Simulation summary

- MgLi₂SiTe₄ [I4̄2m], uniaxially strained by +2% along [100], zero transverse strain: GGA-PBEsol static dielectric constant κ 8.7
- BeZn₄STe₄ [I4̄]: r2SCAN meta-GGA (remark: without LO-TO splitting) top zone-centre optical mode 439 cm-1